At the r2SCAN level, the (102) surface of TiTaMo4 (P4/mmm) shows a γ_surf of 3.06 J/m^2.
At the HSE06 level, Ti6Sn4W3MoO32 (P1) shows a calculated smallest direct gap of 3.05 eV and a calculated band gap including spin-orbit coupling of 3.06 eV.
At the r²SCAN+rVV10 level, LiW4Si9P15 (Cmc21) (no spin) shows a heat of formation of -0.28 eV/atom.
At the r2SCAN level, the (110) surface of LiGaSiO4 (Imma) shows a γ_surf of 1.02 J/m^2.
At the r2SCAN level, InB4O6 (R-3) shows a heat of formation of -2.19 eV/atom.
At the r2SCAN level, TiSi5O12 (C2) shows a magnetic moment per atom of 0.00 μB per atom.
At the HSEsol level, Al2SbAs (I-42d) shows a calculated E_gap of 1.74 eV.
According to r2SCAN, the (21-30) surface of Mo2PtN (P63/mmc) has a workfunction of 4.37 eV.
According to r2SCAN, the (331) surface of Sc2RuPt (Fm-3m) has a workfunction of 3.86 eV.
According to r²SCAN+rVV10, LiInS2 (R-3m) has a magnetic moment per atom of 0.00 μB per atom.
According to r²SCAN, for its lowest face, Zr4TiC5 (R-3m) has a surface energy γ of 1.67 J/m^2 and an electron work function of 4.12 eV.
At the r2SCAN level, YCo3Ge2 (P6/mmm) shows a magnetic moment per atom of 0.00 μB per atom.
According to r²SCAN+rVV10, LiAgHgGeSe4 (I-4) has a magnetic moment per atom of 0.00 μB per atom.
According to HSE06, Al8SbP7 (P3m1) has a calculated band gap including spin-orbit coupling of 1.85 eV, a theoretical density of 2.68 g/cm3 and a decomposition energy (negative if stable) of 36 meV per atom.
At the r²SCAN+rVV10 level, the (001) surface of La5Se4S4 (I-4) shows a γ_surf of 0.59 J/m^2.
According to r²SCAN+rVV10, the neutral point defect V_Te in Y4As2Te3 (P-3m1) (Te-rich conditions) has a defect formation energy of 2.24 eV.